Simulation summary

## Fe₄CoPd₂Ni (space group No. 139)
MACE-MPA-0 (machine-learned potential) results
ΔHf: 0.0 eV/atom

## MgGaAs (space group No. 5)
MACE-MPA-0 (machine-learned potential) results
remark: doubtful
ΔHf: -0.3 eV/atom

## Ca2Pt2SiGe (space group P21)
hybrid DFT (HSE06) results
ΔHf: -1.0 eV/atom

## SrAuBi (space group No. 216)
hybrid DFT (HSE06) results
remark: doubtful: it includes the strain energy of another functional's geometry
ΔHf: -0.8 eV/atom

## FeCoNi₃ (space group No. 156)
hybrid DFT (HSE06) results
remark: doubtful
ΔHf: 0.0 eV/atom

## Zr₆CN₅ (space group No. 12)
DFT (LDA) results
remark: doubtful: it includes the strain energy of another functional's geometry
ΔHf: -2.0 eV/atom

## CrFe₅Ni₆ (space group No. 12)
PET-OMat-S (machine-learned potential) results
ΔHf: 0.0 eV/atom

## Ge₂Si (space group No. 4)
MACE-MPA-0 (machine-learned potential) results
ΔHf: 0.2 eV/atom

## Ru₂Co₂CuAl₅ (space group No. 123)
MACE-MPA-0 (machine-learned potential) results
ΔHf: -0.6 eV/atom

## CoMg₄ (space group No. 221)
rVV10 results
ΔHf: 0.3 eV/atom

## ZrTiGe (space group P-62m)
r2SCAN+rVV10 results
remark: doubtful: it includes the strain energy of another functional's geometry
ΔHf: -0.6 eV/atom

## ordered Ga₀.₅Al₀.₅BN₂ (space group No. 156)
DFT (r2SCAN) results
ΔHf: -0.8 eV/atom

## La₂YGa₃N₆ (space group No. 5)
SOGGA results
ΔHf: -1.0 eV/atom

## ZrV4Ru5 (space group P4/mmm)
r2SCAN+D3(BJ) results
ΔHf: -0.4 eV/atom

## LaAg₂Sn (space group No. 194)
r2SCAN+SOC results
remark: doubtful: it includes the strain energy of another functional's geometry
ΔHf: -0.4 eV/atom

## Na₂LiMoO₃F₃ (space group No. 146)
hybrid DFT (HSE06) results
ΔHf: -2.5 eV/atom

## Ti₄MoIr₃ (space group No. 139)
DFT (r2SCAN) results
ΔHf: -0.9 eV/atom

## MoPt2 (space group Immm)
DFT (LDA) results
ΔHf: -0.4 eV/atom

## ScHfCo₂ (space group No. 123)
MS1 results
remark: doubtful: it includes the strain energy of another functional's geometry
ΔHf: -0.6 eV/atom

## Y₃AsS₂ (space group No. 164)
PET-OMAD-S (machine-learned potential) results
ΔHf: -2.0 eV/atom

## Ta6Nb5 (space group C2/m)
DFT (PBEsol) results
ΔHf: 0.0 eV/atom

## BaSrSnS₄ (space group No. 11)
WC results
remark: doubtful: it includes the strain energy of another functional's geometry
ΔHf: -1.6 eV/atom

## Y₃Sc₂InN₆ (space group No. 25)
hybrid DFT (HSE06) results
remark: doubtful: it includes the strain energy of another functional's geometry
ΔHf: -1.6 eV/atom

## YSeO3F (space group P21/c)
DFT (LDA) results
remark: doubtful: it includes the strain energy of another functional's geometry
ΔHf: -2.6 eV/atom

## Cd₄OS₃ (space group No. 31)
SevenNet-l3i5+D3(BJ) (machine-learned potential) results
ΔHf: -0.8 eV/atom

## ScRh₆Ga₅ (space group No. 65)
MS0 results
remark: doubtful: it includes the strain energy of another functional's geometry
ΔHf: -0.9 eV/atom

## Cu₂In₂Sb (space group No. 12)
DFT (PBEsol) results
ΔHf: 0.1 eV/atom

## SrNiCu₂ (space group No. 166)
SCAN+rVV10 results
remark: doubtful: it includes the strain energy of another functional's geometry
ΔHf: 0.0 eV/atom

## MgZnHfO₄ (space group No. 8)
WC results
ΔHf: -2.7 eV/atom

## Cr3Rh4 (space group C2/m)
DFT (PBEsol) results
ΔHf: 0.0 eV/atom

## Ba2Mg4AgAuSi2 (space group Amm2)
MS-PBEl results
ΔHf: -0.4 eV/atom

## TaWCN (space group P-6m2)
hybrid DFT (HSE06) results
remark: doubtful: it includes the strain energy of another functional's geometry
ΔHf: -0.6 eV/atom